Computed values

formula & space group & theory & remark & E_form [eV per atom] \\
\hline
AuAlSnSe4 & P1 & DFT-PBEsol & - & -0.37 \\
TaTiPt10 & Pmmm & DFT-HSE06 & doubtful: it includes the strain energy of another functional's geometry & -0.69 \\